First-principles data

Formula & System & Method & Remark & Result \\
\hline
silicon vacancy (V_Si) in the vicinity of the Si(111)-Si3N4 interface & 3.7 Å into the Si from interface 1, at a site bonded to 4 Si & HSE06 & one site in one model; the defect moves or rebonds away from this site; this method missed its lab check & isotropic Si-29 hyperfine coupling of the atom with the most spin (charge state -1) -441.4 MHz \\
O vacancy near the SiO2/Si0.75Ge0.25(110) interface, with Si0.75Ge0.25 strained to Si & 4.3 Å into the amorphous SiO2 from interface 1, at a site bonded to 2 Si & HSE06 & one site in one model; this method missed its lab check & isotropic Si-29 hyperfine coupling of the atom with the most spin (charge state +1) -1207.0 MHz \\
interstitial Si near the interface of SiO2 on Si(001) (model 3) & 5.4 Å into the Si from interface 1, bonded to 4 Si at charge +2, bonded to 4 Si at charge -1 & HSE06 & one site in one model; its depth differs with its charge; this method missed its lab check & isotropic Si-29 hyperfine coupling of the atom with the most spin (charge state +1) -50.9 MHz \\
Si at the C site near the SiO2/polar 4H-SiC interfaces, model no. 3 & 5.8 Å into the 4H-SiC from interface 2, the C face, (000-1), of 4H-SiC against SiO2, at a site bonded to 4 Si & HSE06 & one site in one model; this method missed its lab check & isotropic Si-29 hyperfine coupling of the atom with the most spin (charge state +1) -2.9 MHz \\
near-interface H interstitial in Si2N2O/Si(001) & 8.4 Å into the Si from interface 1, bonded to 2 Si at charge +1, bonded to 1 Si at charge -1 & HSE06 & one site in one model; this method missed its lab check & isotropic Si-29 hyperfine coupling of the atom with the most spin (charge state 0) -117.5 MHz \\